DFT results

| crystal | space group | case | method | remark | result |
|---|---|---|---|---|---|
| BiSb5Se3Te6 | Cm | freestanding sheet, 1-layer | r2SCAN+rVV10 | - | ionization energy 5.2 eV |
| NaLiTa2O6 | R3 | - | GGA-PBEsol | doubtful | cell parameter along the c axis 13.74 angstrom |
| Hf2SnSiO8 | I-4m2 | - | MACE-MPA-0 (machine-learned potential) | - | V/N 12 A^3/atom |
| Mg2SnO4 | Pbam | (010) surface plane, d_slab = 9.8 Å | GGA-PBE | - | EA 3.8 eV |
| RuPdZnPb | P4mm | - | GGA-PBEsol | - | compression modulus 151 GPa |
| TiNbAlC | P-3m1 | - | r²SCAN | - | near-Fermi-level density of states (DOS, window half-width ≈ 0.4 eV) 0.324 states/eV per atom |
| diamond-cubic Ge | Fd-3m | neutral Ge interstitial, 32-atom cell | GGA-PBE | doubtful | near-Fermi-level density of states (DOS, window half-width ≈ 0.4 eV) 0.233 states/eV per atom |
| Li2HfO3 | C2/c | (010) surface plane, d_slab = 4.5 Å | rSCAN | doubtful: it includes the strain energy of another functional's geometry | E_surf 3.1 J/m² |
| wurtzite ZnTe | P63mc | I substituting for Te, 1 in 18 | MACE-MPA-0+D3(BJ) (machine-learned potential) | - | ΔE_sub -0.4 eV |
| InGa3S4 | P3m1 | Vac_{S}[0] defect (site 2 of 4), 32-atom simulation cell, with respect to the elemental phases | SevenNet-l3i5 (machine-learned potential) | doubtful: it includes the strain energy of another functional's geometry | E_form 2.3 eV |
| Ga2AlPAs2 | P3m1 | neutral Al-on-As antisite (next to 3 Al and 1 Ga), 24-atom cell, from the pure elements | vdW-DF2 | doubtful: it includes the strain energy of another functional's geometry | E_form 2.7 eV |
| CaAl2SnO6 | R-3 | - | GGA-PBE | doubtful | harmonic average of the effective mass of holes over crystal directions 2.556 m0 |